First-principles data

Formula  Symmetry  Functional  Enthalpy of mixing ΔH_mix from the P4mm end members BaCa2PSb and BaCa2PAs [meV per atom]  Reciprocal of the direction-averaged inverse hole effective mass [m_e]
Ba2Ca4P2SbAs  I4mm, No. 107  LDA  2.189  1.655